First-principles data

1. Rh$_2$As (Fm$\bar{3}$m): MS1 cell volume per atom 15.2 A^3/atom
2. zinc-blende CdSe (F$\bar{4}$3m): evGW0@r2SCAN calculated bandgap energy 1.42 eV; vs experiment: band gap = 1.7 eV (zincblende, 300 K)
3. Pt$_3$In$_2$Cu (P$\bar{3}$m1): r2SCAN meta-GGA near-Fermi-level density of states (DOS, window half-width ≈ 0.2 eV) 0.374 states/eV per atom, direction-averaged ω$_p$ 5.632 eV, in-plane Drude plasma frequency 5.443 eV, Drude plasma energy ħω_p along the c axis 5.993 eV, ρ × λ (directional average) 12.68 10⁻¹⁶ Ω m², product of resistivity and electron mean free path in the ab plane 12.52 10⁻¹⁶ Ω m²
4. CsRbV$_2$P$_4$ (F$\bar{4}$3m): PET-MAD-S 1.6 (machine-learned potential) cell volume per atom 32.2 A^3/atom
5. AgMgSbO$_4$ (I$\bar{4}$): MACE-MPA-0 (machine-learned potential) bulk modulus 43 GPa
6. InGa$_4$NAs$_4$ (R3m): B1WC calculated bandgap energy 0.00 eV
7. Hf$_4$NbWAl$_6$ (C2/m): DFT (PBEsol) near-Fermi-level density of states (DOS, window half-width ≈ 0.4 eV) 0.600 states/eV per atom, Voigt–Reuss–Hill shear modulus 63.14 GPa, VRH Young's modulus 163.6 GPa, polycrystalline Poisson's ratio ν (Hill average) 0.295, polycrystalline P-wave velocity 4.861 km/s, transverse elastic wave velocity in the polycrystal 2.621 km/s
8. SnGe3Si6 (Imm2), +3% biaxial strain in the (100) plane: BEEF-vdW (remark: doubtful: differences from other cells or methods may come from unequal k-meshes, smearings or other settings; without LO-TO splitting) top zone-centre optical mode 444 cm^-1